First-principles data

Q: What does DFT-r2SCAN give for ZrMoWN3 (space group Imm2, #44) (remark: doubtful: it includes the strain energy of another functional's geometry)?
A: The ΔH_f is -0.57 eV per atom.

Task: estimate the DFT-r2SCAN result for SbCuTe2 (space group P21/m, #11).
Answer: ΔH_f -0.07 eV per atom